Calculated properties

Within r2SCAN ΔSCF on r2SCAN+rVV10 geometries, a Cl atom (in Cl3Hf; bonded to Hf; one of 3 alike) of reacted HfCl4 (split into Cl3FHf (with F from the slab, on F) and Cl (on Si)) on Si(100)-(2×1), with one F on each dimer atom (coverage 0.85 per nm²) (remark: not checked against measurements; other products may be lower) is found to have a Cl 2p3/2 binding energy minus that of Cl bonded to Hf in gaseous HfCl$_4$ of -1.30 eV, an initial-state component of the Cl 2p3/2 binding energy shift with respect to Cl bound to Hf in gaseous HfCl$_4$ of -0.21 eV and a Cl 2p3/2 BE shift due to final-state effects, referenced to Cl bound to Hf in HfCl$_4$ vapor of -1.09 eV. Within r2SCAN, Ag at an interstitial site (Ag$_{i}$) in α-quartz silica (P3$_2$21) (in its lowest form at each charge) (remark: not checked against measurements) is found to have a relaxation volume ΔV$_{rel}$ of the +2 charge state, Fermi energy at the valence band edge of 9.2 Å3 and a relaxation volume of the defect with charge +2, electron chemical potential at the CBM of 39.0 Å3. An O atom (of a hydroxyl; neighbours Ga at 1.87 Å (which has 4 O), Ga at 1.90 Å (4 O); H at 1.000 Å; 1.0 Å from the defect) at interstitial H (charge +1; as a hydroxyl; nearest metals Ga at 2.5 Å, Ga at 2.5 Å, Zn at 2.6 Å, In at 2.9 Å and In at 3.2 Å) in low-density amorphous InGaZnO$_4$ (4.75 g/cm³) was studied in LAK on r2SCAN geometries (remark: such values missed their lab check; a learned potential made the glass; the structure isn't a minimum in HSE06), where its ¹⁷O quadrupole coupling constant (C_Q) equals 7.00 MHz and its EFG asymmetry parameter η equals 0.55. Mo solute at the (11$\bar{2}$2)[1$\bar{1}$00] symmetrical tilt grain boundary in hcp Ru (one solute atom per 0.95 nm²) was studied in PBEsol (remark: only its sign in r2SCAN was checked against measurements), where its Rice-Wang change in work of separation per solute atom, solute at its most stable site on either fracture surface (negative if embrittling) equals -0.11 eV.